Computed values

When tetragonal InTe in I4/mcm is calculated with r2SCAN+rVV10, the L* value is 74, the CIELAB a* (+ red, − green) is -2, the b* is -6 and the C* (CIELAB color) is 6.
When ZnSb2 in P43212 is calculated with r2SCAN+rVV10, the m* of holes parallel to the (001) plane is 0.68 m_e and the m_h* along c is 0.56 m_e.
We ran r2SCAN on Er2CoGa8 in P4/mmm and found that its cell volume per atom is 17.3 Å³ per atom.
We ran r2SCAN on TbZnSn2 in P4/nmm and found that its Re(ε) at 633 nm is 4.9 and its imaginary part of the dielectric constant at a wavelength of 633 nm is 24.
We ran r2SCAN on MgRh₆SiSb₃ in P6̄m2, No. 187 and found that its bulk modulus is 173 GPa.
When Ba₂Ni₄Ga₃Ge in P4̄m2, No. 115 is calculated with r2SCAN, the principal component of the electric field gradient at the barium site is -7.76 ×10²¹ V/m², the electric field gradient asymmetry η at the barium nucleus is 0.12, the absolute value of the nuclear quadrupole coupling constant of barium is 44.3 MHz, the max. NQR freq. (Ba) is 22.2 MHz, the principal component of the electric field gradient at the germanium site is -6.61 ×10²¹ V/m² and the electric field gradient asymmetry η at the germanium nucleus is 0.00.
We ran r2SCAN shifted to the HSE06 gap on dilead trioxide in Pmn2₁, No. 31 and found that its static index of refraction (electronic only) is 2.75, its ε_inf is 7.57, its real refractive index (589 nm) is 3.22, its double refraction at long wavelengths is 0.178, its birefringence value (Δn) at λ = 589 nm is 0.925 and its E_onset (direct absorption, α = 1/μm) is 1.37 eV.
We ran r2SCAN on CrHfN2 in R-3m and found that its cell volume per atom is 10.2 Å³ per atom.